Calculated properties

Formula; Space group; Theory; r2SCAN high-frequency relative permittivity; experiment
Ba18AgN6F17; P1; DFT-r2SCAN; 4.26; -
ordered Rb0.5K0.5Si; P23; DFT-r2SCAN; 5.33; -
ScGaO3; P63cm; DFT-r2SCAN; 4.17; -
B-Nb2O5; C2/c; DFT-r2SCAN; 5.74; -
Tl2Ga2Se3S; C2/c; DFT-r2SCAN; 6.99; -
ordered Cd0.75Zn0.25Te; I-42m; DFT-r2SCAN; 7.61; -
SrAl2Te4; I422; DFT-r2SCAN; 6.41; -
InNbMoO7; P2_1/m; DFT-r2SCAN; 4.92; -
Be15Al4O21; P31m; DFT-r2SCAN; 2.95; -
Ga2AlS4; R-3m; DFT-r2SCAN; 5.63; -
orthorhombic CaTiO3; Pnma; DFT-r2SCAN; 5.64; electronic permittivity 6 (square of refractive index)
K4Li3Tl2Ga3F18; R-3m; DFT-r2SCAN; 2.37; -
K2ScSbSe4; R-3m; DFT-r2SCAN; 7.55; -
CsAgZrS3; Cmcm; DFT-r2SCAN; 6.57; -
Ag2HgGeS4; I-42m; DFT-r2SCAN; 7.89; -
SrMg2Se3; P-3m1; DFT-r2SCAN; 5.54; -